Calculated properties

crystal, theory, remark, real part of the refractive index at 1550 nm
glassy Ga28Te66Se6 (at.%), r2SCAN with HSE06's shift, a learned potential made the glass, 3.847
glassy Sb6Se73S21 (at.%), r2SCAN with HSE06's shift, a learned potential made the glass, 2.642
glassy Ge8Sb5Te87 (at.%), r2SCAN with HSE06's shift, a learned potential made the glass, 5.107
glassy Ge48Sb20Te32 (at.%), r2SCAN with HSE06's shift, a learned potential made the glass, 5.169
glassy Sb56Te31Se13 (at.%), r2SCAN with HSE06's shift, a learned potential made the glass, 5.265
amorphous Ge23Sb12Se65, r2SCAN with HSE06's shift, a learned potential made the glass, 2.623
glassy Ge23Sb11S66 (at.%), r2SCAN with HSE06's shift, a learned potential made the glass, 2.196
amorphous Ge38In19Se43, r2SCAN with HSE06's shift, a learned potential made the glass, 3.975
glassy Ga16Se84 (at.%), r2SCAN with HSE06's shift, a learned potential made the glass, 2.740
glassy Ge49Te51 (at.%), r2SCAN with HSE06's shift, a learned potential made the glass, 4.730
amorphous Ag22Sb6Se72, r2SCAN with HSE06's shift, a learned potential made the glass, 3.717
glassy Ga17Te28Se55 (at.%), r2SCAN with HSE06's shift, a learned potential made the glass, 3.652